Crystal; Space group; Method; Result
Ir2Cu3Zn4; C2/m, no. 12; r²SCAN; DOS(EF) 0.33 per eV per atom
NaTlOsBr6; P-31c, no. 163; r2SCAN+rVV10; "Os–Br nearest-neighbor distance 2.49 Å; Na–Br nearest-neighbor distance 2.90 Å; Tl–Br nearest-neighbor distance 3.20 Å"